crystal, system, functional, result
abstraction reaction AlCl3 + GeH3 → AlCl2 + GeH3Cl in the gas phase, -, ωB97X-D3(BJ), Al-Cl distance (reacting bond in the first reactant) 2.07 Å; Al-Cl Mayer bond order (reacting bond in the first reactant) 1.27; Hirshfeld charge on the Al in the first reactant 0.54 e
pre-reaction complex of the gas-phase protolysis Al(CH3O)2Cl + CH3OH → Al(CH3O)3 + HCl, calculated as a singlet, ωB97X-D3(BJ), Al-Cl distance (bond that the reaction breaks) 2.14 Å; Al-Cl Mayer bond order (bond that the reaction breaks) 1.07; H-O distance (bond that the reaction breaks) 0.97 Å; H-O Mayer bond order (bond that the reaction breaks) 0.93; Al-O distance (bond that the reaction forms) 1.91 Å; Al-O Mayer bond order (bond that the reaction forms) 0.56
intermediate of the gas-phase ligand exchange Al(CH3)2Cl + Al(N(CH3)2)3 → Al(N(CH3)2)(CH3)2 + Al(N(CH3)2)2Cl, "S = 0, new bonds formed and old bonds not yet broken", ωB97X-D3(BJ), Al-Cl distance (bond that the reaction breaks) 2.33 Å; Al-Cl Mayer bond order (bond that the reaction breaks) 0.59; Al-N distance (bond that the reaction breaks) 1.95 Å; Al-N Mayer bond order (bond that the reaction breaks) 0.67; Al-N distance (bond that the reaction forms) 1.95 Å; Al-N Mayer bond order (bond that the reaction forms) 0.65
the product complex of the gas-phase ligand exchange RuH2Cl2 + AlH3 → RuH3Cl + AlH2Cl, triplet, ωB97X-D3(BJ), Al-Cl distance (bond that the reaction forms) 2.16 Å; Al-Cl Mayer bond order (bond that the reaction forms) 0.94
the reactant complex of the gas-phase ligand exchange WH3Cl3 + AlH3 → WH4Cl2 + AlH2Cl, singlet, ωB97X-D3(BJ), Al-Cl distance (bond that the reaction forms) 3.37 Å; Al-Cl Mayer bond order (bond that the reaction forms) 0.03
intermediate in the gas-phase ligand-exchange reaction W(CH3)Cl4 + Al(CH3)3 → W(CH3)2Cl3 + Al(CH3)2Cl, "multiplicity 2, with the old bond retained and the new bond formed", ωB97X-D3(BJ), Al-Cl distance (bond that the reaction forms) 2.18 Å; Al-Cl Mayer bond order (bond that the reaction forms) 0.83
gas-phase ligand-exchange TS for RuCl2(CO)3 + Al(CH3)3 → Ru(CH3)Cl(CO)3 + Al(CH3)2Cl, "S = 0 pathway, step 2 of 2", ωB97X-V, Al-Cl distance (bond that the reaction forms) 2.13 Å; Al-Cl Mayer bond order (bond that the reaction forms) 1.09
pre-reaction complex of the gas-phase ligand exchange Zr(CH3)3Cl + Al(CH3)3 → Zr(CH3)4 + Al(CH3)2Cl, calculated as a singlet, ωB97X-D3(BJ), Al-Cl distance (bond that the reaction forms) 4.44 Å; Al-Cl Mayer bond order (bond that the reaction forms) 0.00
reactant complex (RC) for the insertion reaction Al(CH3)2Cl + SiHCl → Al(SiHCl2)(CH3)2 in the gas phase, calculated as a singlet, ωB97X-D3(BJ), Al-Cl distance (bond that the reaction breaks) 2.30 Å; Al-Cl Mayer bond order (bond that the reaction breaks) 0.60; Al-Si distance (bond that the reaction forms) 3.20 Å; Al-Si Mayer bond order (bond that the reaction forms) 0.04; Si-Cl distance (bond that the reaction forms) 2.31 Å; Si-Cl Mayer bond order (bond that the reaction forms) 0.69